Simulation summary

With r²SCAN+SOC, we obtain for a neutral interstitial hydrogen atom (H_{i}) in cubic ordered W0.25Mo0.75 [Pm-3n] (periodic cell with 32 atoms) an average DOS within approximately ±0.4 eV of the Fermi level of 0.551 states/eV per atom.
With DFT-r2SCAN, we obtain for the (11-20) surface of V2CoNiSi2 [R-3m] (5.7 Å film) an average DOS within approximately ±0.2 eV of the Fermi level of 0.661 states/eV per atom, a spin polarization near the Fermi level of 25.71 % and a maximum site-projected spin moment of 2.173 Bohr magnetons.
With EAM (force field), we obtain for FeAg6Cu2 [Fmmm] a Debye temperature from elastic wave velocities of 265.3 K.
With r²SCAN+rVV10, we obtain for the (100) surface of orthorhombic Rb2NiSb2 [Cmcm] (film thickness 14.7 Å) an ionization energy of 2.68 eV.
Calculations on tetragonal RhPt2 [I4_1/amd] with DFT-r2SCAN yield a lattice parameter a of 3.894 Å, a lattice parameter c of 23.38 Å, a D_calc of 18.48 g/cc, a mean nearest-neighbour distance of 2.728 Å and a shortest interatomic contact of 2.710 Å.
Calculations on the (100) surface of orthorhombic InGa2P2Sb [Imm2] (film thickness 8.1 Å) with HSEsol (remark: doubtful: it includes the strain energy of another functional's geometry) yield a surface formation energy of 0.61 J/m2.
With DFT (LDA), we obtain for the (010) surface of monoclinic ordered Cd0.8Zn0.2Se0.2Te0.8 [Cm] (film thickness 6.7 Å) (remark: doubtful: it includes the strain energy of another functional's geometry) a surface formation energy of 0.45 J/m2.
Calculations on a 2D sheet of rhombohedral HfTiSnS6 [R3] (layer count 2) with N12-SX (remark: doubtful: the cells may differ in a second way, such as a distortion that only some of them made, so their differences needn't come from the stated change) yield a calculated band gap of 1.39 eV.
With r²SCAN+rVV10, we obtain for selenium at the copper position (Se_{Cu}) (site 2 of 2) in orthorhombic BaCu3O4 [Cmmm] (1/12 substitution) a substitution energy of 1.47 eV.
Calculations on tetragonal VCo2Ge [I4/mmm] with DFT-PBEsol yield a transverse elastic wave velocity in the polycrystal of 2.680 km/s and a Debye temperature from elastic wave velocities of 398.4 K.
Calculations on tetragonal InAl2NP2 [I-4m2] with MACE-MPA-0+D3(BJ) (machine-learned potential) yield a volume of 17.6 Å³/atom.
Calculations on the (010) surface of monoclinic Sr3Pd2Sn3 [C2/m] (film thickness 9.3 Å) with DFT-HSE06 yield a vacuum work function of 2.81 eV.